Calculated properties

compound	space group	theory	mean hole mass in HSE06 [mₑ]
Ca2 Na1 O1 Sb1	#123	HSE06 with spin-orbit coupling where it matters, averaged at 300 K, over all directions	0.26
ilmenite TiSnO3	-	HSE06 with spin-orbit coupling where it matters, averaged at 300 K	0.49